(0001)-oriented α-Al₂O₃ with a hydroxylated surface, 15.3 bridge-bonded OH per nm², reaction O-AlMe(OiPr)* + O3 → O-Al(OiPr)(CH2-OOOH)* (oxidant's insertion; following O-H* + AlMe2(OiPr) → O-AlMe(OiPr)* + CH4; the grafted Al is bonded to one O and one OH of the surface), periodic surface cell, 1.37 nm² / r2SCAN+rVV10 (remark: not checked against measurements; other bonds change too) / energy of the product relative to the separated reactants: -5.02 eV
one adsorbed H atom on the bare (110) surface of InAs / rev-vdW-DF2 (remark: the same calculation in r2SCAN+rVV10 missed its lab check on barriers) / minimum activation energy for surface diffusion by hopping: 0.925 eV / surface migration energy by the hopping mechanism, second easiest direction: 1.004 eV
isolated Zn adatom on Cu(110) / RPBE (remark: the same calculation in r2SCAN+rVV10 missed its lab check on barriers) / minimum activation energy for surface diffusion by hopping: 0.210 eV / surface migration energy by the hopping mechanism, second easiest direction: 0.478 eV / barrier for replacement of a surface-layer atom by the adatom (exchange process): 0.255 eV
pristine iridium (111) substrate, Cl atom (bonded to Ge, and to Ir of the surface; one of 3 alike) of intact adsorbed GeCl4, coverage = 0.98/nm2 / RPBE ΔSCF on r2SCAN+rVV10 geometries (remark: not checked against measurements; partly dissociated, with a bond stretched by over 18%; at best metastable, as a reacted form is lower) / Cl 2p3/2 binding energy shift relative to Cl bonded to Ge in gas-phase GeCl₄ (work function of the adsorbate-free surface added): -3.15 eV
O vacancy with added NH near the interface of amorphous HfO₂ on amorphous InGaZn₄O₇, 0.2 angstroms inside the HfO₂ (amorphous) from interface 1 / hybrid DFT (HSE06) (remark: one site in one model; the passivant doesn't stay bonded at the defect; the defect moves or rebonds away from this site; this method missed its lab check) / isotropic HFCC (14N) of the atom with the largest spin population, charge state +5: 15.1 MHz
AlN(10-10) surface, no adsorbates or surface termination groups, reaction WF6 → WF5* + F* (dissociative adsorption), periodic surface cell, 0.93 nm² / r2SCAN+rVV10 / d(W–N) at the TS (bond formed): 1.85 angstrom / d(F–Al) at the TS (bond formed): 1.80 angstrom / TS bond length of the W–F bond that is cleaved: 2.26 angstrom / lower bound on ν‡ (imaginary mode, absolute value): 120 1/cm
near-interfacial C DB (three back bonds to Si) with added F in a stack of SiO₂ on (11-20)-face 4H-SiC, interface 2, 0.9 Å inside the 4H-SiC / DFT (r2SCAN) (remark: one site in one model; the site was built around H, so may be tight; a lower structure may be missing; not checked against measurements) / fluorine binding energy (positive when bound, relative to the free atom) for a charge-conserving reaction at q = 0: 3.12 eV / Eb(F) (free-atom reference, EF = EV of 4H-SiC, positive if bound): 3.12 eV
wurtzite indium nitride (P6₃mc, no. 186), Hf dopant on an In site (Hf_In), 1×10²⁰ cm⁻³ of defects in the +1 charge state, neglecting phonon-carrier scattering / HSE06 (partly with r2SCAN force constants) + T-matrix and Boltzmann transport (remark: the same calculation in r2SCAN missed its lab check on dopants that give free carriers; the defect's scattering is probably a little low) / average phonon-defect scattering rate at 0.5 THz: 0.0083 ns⁻¹ / average phonon-defect scattering rate at 1 THz: 0.13 ns⁻¹ / average phonon-defect scattering rate at 1.5 THz: 0.63 ns⁻¹ / average phonon-defect scattering rate at 2 THz: 1.9 ns⁻¹ / average phonon-defect scattering rate at 3 THz: 6.9 ns⁻¹ / average phonon-defect scattering rate at 4 THz: 5.0 ns⁻¹